## aqueous conversion of [Ga(C4H4O4)(H2O)5]⁺ (octahedral, singlet, ligand bound by 1 carboxyl O) to [Ga(C4H5O4)(OH)(H2O)3]⁺ (octahedral, singlet, ligand bound by 2 carboxyl O, protonated at carboxyl O), balanced by liquid water; ligand, in any protonation state: succinate
PBE0-D3(BJ)/SMD//B3LYP-D4 with no outer waters results
remark: not checked against measurements
standard free energy change ΔG° at 25 °C: -3.1 kJ mol⁻¹

## bare Si(100), with buckled dimers (p(2×2)), etch step CF4(g) → CF3 (on 1 Si) + F (on 1 Si) (CF4 breaking its C-F bond), 1.18 nm² cell
r²SCAN+rVV10 results
F-C separation at the saddle point (bond broken in the reaction): 1.87 Å
lower bound on the imaginary frequency of the first-order saddle point: 518 cm-1